DFT results

gas-phase reaction MoOCl3 + SiH4 → Mo(O)HCl2 + SiH3Cl / transition-state theory on PBE0-D3(BJ) (remark: not checked against measurements) / decadic logarithm of the rate per molecule (s⁻¹) at T = 200 °C with 100 Pa of the co-reactant: -2.7 / decadic logarithm of the rate per molecule (s⁻¹) at T = 300 °C with 100 Pa of the co-reactant: -1.8 / decadic logarithm of the rate per molecule (s⁻¹) at T = 400 °C with 100 Pa of the co-reactant: -1.2
clean (10-10) surface of AlN, O atom (in C3H7O; bonded to C, and to Al of the surface) of reacted iPrOH (split into C3H7O (on Al) and H (on N)), 1.08 nm⁻² coverage / PBEsol ΔSCF on r²SCAN+rVV10 geometries (remark: not checked against measurements; other products may be lower) / core-level O 1s binding-energy shift (relative to O bonded to H and C in gaseous iPrOH): -3.00 eV
elementary step SiH3SiH* → SiH3* + SiH* on Si-terminated RhSi(011) in the MnP structure (b < a < c setting) / harmonic transition-state theory on optB88-vdW//rev-vdW-DF2 (remark: the same calculation in rev-vdW-DF2 missed its lab check on barriers) / log10 k_f(200 °C) in s⁻¹: 7.0 / log10 k_f(300 °C) in s⁻¹: 8.1 / log10 k_f(400 °C) in s⁻¹: 8.8 / log10 of the reverse rate coefficient in s⁻¹ per surface site at 300 °C, for unit coverages of the reacting species: 4.5
the reaction MoBr2* → MoBr* + Br* on Mo(110) precovered with 23.2 B per nm², 1.12 nm² cell / harmonic transition-state theory on rev-vdW-DF2 (remark: this method missed its lab check on clean surfaces' barriers; no saddle, as the path falls straight to the products) / log10 k_f(200 °C) in s⁻¹: 12.4 / log10 k_f(300 °C) in s⁻¹: 12.4 / log10 k_f(400 °C) in s⁻¹: 12.4 / log10 of the reverse rate coefficient in s⁻¹ per surface site at 300 °C, for unit coverages of the reacting species: 8.7
gas-phase dissociative ionization e⁻ + SeH(vinyl) → Se(vinyl)⁺ (rearranged) + H + 2 e⁻ / B2GP-PLYP-D3(BJ)//ωB97X-D3(BJ) (remark: not checked against measurements; a ground state's spin is unsure) / E_th (thermochemical, 0 K): 11.46 eV
reaction Ta(N(CH3)2)2(NH)* → Ta(HN(CH3)2)(N(CH3)2)N* on N-terminated ε-TaN(10-11) / rev-vdW-DF2 / N-H separation at the saddle point for the dissociating bond: 1.29 Å / length of the forming N-H bond in the transition state: 1.37 Å / magnitude of the TS imaginary frequency with the slab atoms held fixed: 1415 1/cm / net atomic Bader charges summed over the adsorbate in the transition state: -0.18 e / zero-point energy correction to the forward activation energy: -0.11 eV
a 6-atom Ir cluster on α-cristobalite SiO2(101) with 4.9 F per nm², lowest form found, unreacted with the surface / r²SCAN+rVV10 (remark: this method missed its lab check; an atom lies within the surface; includes the cost of raising sunken adatoms to the surface; rests on an intact structure that is metastable against reacting with the surface) / binding energy per atom relative to isolated adatoms (positive = bound): 3.25 eV
homogeneous gas reaction in which MoO2F2 and AlH(CH3)2 swap ligands to yield MoH(O)2F and Al(CH3)2F / transition-state theory with Eckart tunneling on ωB97M-V//ωB97X-D3(BJ) (remark: not checked against measurements; in ωB97M-V at 300 °C it's limited by collisions, so only an upper bound; overstated, as the saddle lies below the reactants) / log10 P_rxn (per collision, T = 100 °C, high-pressure limit): 0.0 / log10 P_rxn (per collision, T = 200 °C, high-pressure limit): 0.0 / log10 P_rxn (per collision, T = 300 °C, high-pressure limit): 0.0 / log10 P_rxn (per collision, T = 400 °C, high-pressure limit): 0.0